DFT results

| Crystal | Symmetry | Case | Method | Remark | Substitution energy [eV] |
|---|---|---|---|---|---|
| Sr4Pt3P | Pmm2 | Na substituting for Sr (next to 4 P and 3 Pt), 1 in 16 | DFT-r2SCAN | - | 1.04 |
| alpha-arsenic telluride | C2/m, monoclinic | rhenium replacing tellurium (ReTe) (site 1 of 3), 1 of 18 replaced | DFT (LDA) | doubtful: it includes the strain energy of another functional's geometry | 2.25 |
| CuBiSe$_{2}$ | Pnma, orthorhombic | tellurium replacing selenium (TeSe) (4-fold site), 1 of 16 replaced | r²SCAN+SOC | doubtful: it includes the strain energy of another functional's geometry | 0.38 |
| LaZrN$_{2}$ | R-3m, rhombohedral | phosphorus replacing nitrogen (PN), 1 of 14 replaced | PET-OMat-S (machine-learned potential) | - | 1.91 |
| Cu2GeS3 | Imm2 | Mn substituting for Ge, 1 in 5 | DFT-r2SCAN | - | -1.31 |
| chalcopyrite CdGeP2 | I-42d | Bi substituting for P, 1 in 16 | DFT-PBEsol | - | 1.11 |
| CsLiFeS$_{2}$ | Cmme, orthorhombic | bromine replacing sulfur (BrS), 1 of 12 replaced | DFT-r2SCAN | - | 0.59 |
| manganese selenide (MnSe) | I-4m2, tetragonal | iron replacing manganese (FeMn), 1 of 16 replaced | r²SCAN+rVV10 | - | 1.42 |
| CdSiN$_{2}$ | I-42d, tetragonal | boron replacing silicon (BSi), 1 of 8 replaced | DFT-PBEsol | - | 3.30 |
| baddeleyite (zirconia) | - | silicon replacing oxygen (SiO) (3-fold site), 1 of 16 replaced | MACE-MPA-0 (machine-learned potential) | - | 8.64 |
| RbCuTe$_{3}$ | C2/c, monoclinic | cadmium replacing copper (CdCu), 1 of 6 replaced | r²SCAN+SOC | doubtful: it includes the strain energy of another functional's geometry | -0.51 |
| ordered Mg$_{0.5}$Zn$_{0.5}$O | Cmmm, orthorhombic | fluorine replacing oxygen (FO) (site 3 of 4), 1 of 12 replaced | DFT-HSE06 | doubtful: it includes the strain energy of another functional's geometry | 1.48 |
| gadolinium aluminate perovskite | Pnma, orthorhombic | cadmium replacing aluminum (CdAl), 1 of 8 replaced | DFT-HSE06 | - | 9.01 |
| Cd2Sn2AsSb3 | C2 | Ag substituting for Cd, 1 in 8 | DFT-HSE06 | - | 0.95 |
| ε-FeSi | P213 | Cu substituting for Si, 1 in 16 | DFT-r2SCAN | doubtful: the cells may be in different spin or electronic states, so their differences needn't come from the stated change | 1.31 |
| GeSb$_{2}$Se$_{2}$Te$_{2}$ | Cm, monoclinic | sulfur replacing tellurium (STe) (next to 3 Ge and 3 Sb), 1 of 12 replaced | rVV10 | - | -0.33 |
| Cu2ZnGeS2Te2 | Fmm2 | Si substituting for Ge, 1 in 4 | DFT-PBEsol | - | -0.34 |
| L12 Pt3In | Pm-3m | Mo substituting for In, 1 in 8 | vdW-DF3-opt1 | doubtful: it includes the strain energy of another functional's geometry | -0.21 |
| NaCl-type scandium monoselenide | - | rhodium replacing scandium (RhSc), 1 of 16 replaced | DFT-HSE06 | doubtful: it includes the strain energy of another functional's geometry | 0.47 |
| rock-salt thorium monocarbide | - | boron replacing carbon (BC), 1 of 16 replaced | r²SCAN+D3(BJ) | - | 1.16 |
| Ba$_{2}$MgPd$_{4}$In$_{3}$ | C222, orthorhombic | rubidium replacing barium (RbBa), 1 of 6 replaced | DFT-r2SCAN | - | 1.62 |
| Zr$_{4}$AuSnC$_{2}$ | P-6m2, hexagonal | palladium replacing gold (PdAu), 1 of 4 replaced | DFT-r2SCAN | - | 0.10 |
| MoIr3 | P63/mmc | Zn substituting for Ir, 1 in 18 | DFT-HSE06 | - | 0.81 |
| CaRuZn | C2/m, monoclinic | hafnium replacing calcium (HfCa), 1 of 12 replaced | PET-OMat-S (machine-learned potential) | - | -0.14 |
| CaTi$_{2}$O$_{4}$ | Cmcm, orthorhombic | gallium replacing titanium (GaTi), 1 of 12 replaced | DFT-PBEsol | - | 3.28 |
| MgBi2O6 | P42/mnm | Ta substituting for Bi, 1 in 8 | WC | doubtful: it includes the strain energy of another functional's geometry | -7.01 |
| Ga$_{4}$AlPSb$_{4}$ | R3m, rhombohedral | cadmium replacing gallium (CdGa) (site 3 of 4), 1 of 12 replaced | DFT-HSE06 | - | 0.96 |
| Pb6STe5 | P-1 | Ga substituting for Pb (next to 1 S and 5 Te), 1 in 12 | DFT-r2SCAN | - | 0.97 |
| potassium vanadium antimonide (KV$_{3}$Sb$_{5}$) | P6/mmm, hexagonal | bismuth replacing antimony ($\mathrm{Bi_{Sb}}$) (6-fold site), 1 of 15 replaced | PET-MAD-S 1.6 (machine-learned potential) | - | 0.61 |
| Mg$_{2}$Y$_{3}$Au$_{3}$In | Cm, monoclinic | mercury replacing gold (HgAu) (next to 2 In, 4 Mg and 3 Y), 1 of 9 replaced | DFT-PBEsol | - | 0.68 |
| HfSe3 | P21/m | B substituting for Se (site 3 of 3), 1 in 24 | rVV10 | doubtful | 3.80 |
| C15 NbCo$_{2}$ | Fd-3m, cubic | rhodium replacing niobium (RhNb), 1 of 8 replaced | DFT (LDA) | doubtful: it includes the strain energy of another functional's geometry | 1.34 |